Computed values

Q: What does r2SCAN give for NbTa in Pm-3m?
A: The shear modulus μ is 50 GPa and the Young's modulus (Y) is 137 GPa.

Task: estimate the r2SCAN result for a (10-2)-oriented surface of yttrium digermanate (Y2Ge2O7) in P2_1/c.
Answer: surface energy σ 0.90 J m⁻²

Q: What does r²SCAN+U give for W3MnLi4O12 in P1?
A: The largest atom-resolved magnetic moment is 4.06 Bohr magnetons, the magnetization is 0.00 T and the energy of the lowest non-ferromagnetic order relative to the ferromagnetic state is -4 meV per magnetic atom.

Task: estimate the r2SCAN result for interstitial He in MnFe14Si in Cmmm.
Answer: binding energy of a single interstitial He atom -4.19 eV, effective volume of one added helium atom 8.4 Å^3 and net cell magnetic moment change ΔM for one added He atom 1.11 Bohr magnetons

Q: What does r²SCAN+rVV10 give for a (001)-oriented surface of bismuth disulfide (BiS2) in C2/m (remark: from the mean of two unlike faces)?
A: The semilocal IP is 5.06 eV and the semilocal EA is 3.80 eV.

Q: What does r2SCAN give for a (0001)-oriented surface of α-gallium sesquioxide (remark: with the H2O split)?
A: The E_ads(H2O) on a metal or metalloid ion is -1.25 eV and the adsorption energy difference (H2O minus NH3) at a metal or metalloid cation site is 0.14 eV.

Q: What does r2SCAN give for interstitial Ne in Co7Ga3 in C2/m?
A: The binding energy of a single interstitial Ne atom is -7.37 eV, the effective volume of one added neon atom is 21.1 Å^3 and the net cell magnetic moment change ΔM for one added Ne atom is 1.01 Bohr magnetons.

Task: estimate the r2SCAN result for Co2TiHf2Si3 in Cmcm (remark: the magnetic order is undecided).
Answer: magnetic moment per atom 0.00 Bohr magnetons per atom

Q: What does r²SCANh give for Ta24Y7TlN48 in Cm?
A: The formation energy is -1.30 eV atom⁻¹.

Task: estimate the HSEsol result for Al4In4Cu8AsTe15 in P1.
Answer: atomic volume 27.6 Å³ per atom

Q: What does HSE06 give for TaTlS3 in Pnma?
A: The p-type Fermi surface complexity factor calculated with the HSE06 hybrid functional is 1.6, the smallest principal hole effective mass (HSE06) is 0.90 mₑ, the largest eigenvalue of the HSE06 hole effective mass tensor is 1.20 mₑ, the minimum vertical separation between the two highest valence bands near the VBM (HSE06) is 0.14 eV, the assured HSE06 complexity factor for holes is 1.6 and the assured DOS mass md* for holes from HSE06 is 1.37 mₑ.

Task: estimate the PBEsol result for Ga3Ca7N2 in Cmmm.
Answer: shear modulus μ 34 GPa and Young's modulus (Y) 83 GPa

Q: What does HSE06 give for SnCu2Se2S in Cmc2_1?
A: The theoretical E_gap is 0.46 eV.

Task: estimate the r2SCAN result for a (130)-oriented surface of InZnPd in Cmcm (remark: on (130), O next to In, H to Pd).
Answer: dissociation barrier of adsorbed H2O (r2SCAN) 0.89 eV, r²SCAN barrier height Eb for dissociative chemisorption of gaseous H2O 0.61 eV and r2SCAN transition-state energy for H2O dissociation 0.613 eV

Task: estimate the the study of doping limits (r²SCAN+rVV10, against HSE06's band edges) result for Ca3SbAs in Pmmn.
Answer: n-type Fermi-level pinning position below the conduction band edge -0.29 eV

Q: What does r2SCAN give for a neutral vacant Zn site in Zn7Ag2 in Cmcm (at the Zn-rich extreme)?
A: The formation energy is 0.50 eV.